DFT results

formula, case, functional, remark, ⁶⁷Zn NMR quadrupolar coupling parameter C_Q [MHz], electric-field-gradient (EFG) asymmetry η
low-density amorphous InGaZnO₄ (5.53 g/cm³), "Zn atom (with a share of the trapped electrons; neighbours O at 1.95 Å; H at 1.67 Å; nearest metal In at 2.56 Å; 1.22 Å from the defect) at an O vacancy holding one H (charge -1; as H on metal; the missing O was bonded to 1 In and 2 Zn; nearest metals Zn at 1.2 Å, In at 1.9 Å, Zn at 2.1 Å, Ga at 3.1 Å and Zn at 3.7 Å)", LAK on r²SCAN geometries, "such values missed their lab check; a learned potential made the glass; metals trap two of the electrons, and in HSE06 such forms are almost never as stable as charge +1; includes a lasting rearrangement of the glass", 41.9, 0.10